DFT results

Crystal, Symmetry, Theory, Remark, Energy relative to the P4/mmm structure [meV/atom]
CaPbSn2O6 (calcium lead tin oxide), Fm-3m, WC, doubtful: it includes the strain energy of another functional's geometry, 3.34
intermetallic Ti4PdCu, Cmmm, optB88-vdW, doubtful: it includes the strain energy of another functional's geometry, -3.36
intermetallic VCu3, P6_3/mmc, WC, not the ground state; doubtful: it includes the strain energy of another functional's geometry, 150.6
intermetallic Zr2HgAl, Amm2, RPA@r2SCAN, -, 54.23
Pb2HfNbO6 (lead hafnium niobium oxide), Fm-3m, HSE12s+SOC, doubtful: it includes the strain energy of another functional's geometry, -0.71